Calculated properties

When Y$_2$TaNbO$_8$ (yttrium tantalum niobium oxide) [C2, no. 5] (-1.2% uniaxial strain parallel to [100]) is calculated with MACE-MPA-0 (machine-learned potential), the mean atomic volume is 13 Å³/atom. When Ag$_3$Al$_5$ intermetallic [P4/mmm, no. 123] (+3% (001) biaxial strain) is calculated with r²SCAN, the out-of-plane strain normal to (001) is -2.359 %.